Computed values

compound, symmetry, system, method, longest P bond length in the first coordination shell [Å], ε_zz (z normal to the (001) plane) [%]
MnP-type CrP, Pnma, +1.5% biaxial strain in the (001) plane, DFT (PBEsol), 2.606, -0.944